Computed values

We ran r²SCAN on S-doped BAs (F-43m, 6.25% of As sites substituted, 2.3×10²¹ cm⁻³) (periodic array of neutral dopants, at the undoped r2SCAN lattice) (remark: not checked against measurements) and found that its mean linear lattice strain if the cell were freed is -0.307 %, its linear lattice strain per dopant density is -1.35 Å³ and its calculated change in the band gap from the dopants' lattice strain alone is -0.010 eV. When Mg-doped GaSb (F-43m, 6.25% of Ga sites substituted, 1.1×10²¹ cm⁻³) (periodic array of neutral dopants, at the undoped r2SCAN+rVV10 lattice) is calculated with r²SCAN, the mean linear lattice strain if the cell were freed is 0.284 % and the linear lattice strain per dopant density is 2.59 Å³.